With HSE06 + spin-orbit coupling, we obtain for the bismuth palladium oxide BiPd2O4 (P-1, no. 2) a σ/τ (no doping, third principal direction, T = 300 K) of 8.6e-05 ×10¹⁸ per Ω m s, a σ/τ (no doping, third principal direction, T = 600 K) of 0.022 ×10¹⁸ per Ω m s and a σ/τ (no doping, third principal direction, T = 900 K) of 0.14 ×10¹⁸ per Ω m s.
Calculations on the titanium nickel germanide TiNiGe (Pnma, no. 62) with r²SCAN + spin-orbit coupling (remark: The undoped crystal's own electrons and holes change the coefficient by 10 μV/K or more up to 10²¹ per cm³ at 300 K, up to 10²¹ at 600 K and up to 10²¹ at 900 K, and the second set's often at heavier doping and lower temperature too. Those values, of which some even have their sign reversed, hang on the overlap, and on giving electrons and holes the same relaxation time. HSE06 gives these bands no gap) yield an undoped electrical conductivity over relaxation time at room temperature of 18 ×10¹⁸ per Ω m s, an undoped electrical conductivity over relaxation time at 600 K of 23 ×10¹⁸ per Ω m s and an undoped electrical conductivity over relaxation time at 900 K of 30 ×10¹⁸ per Ω m s.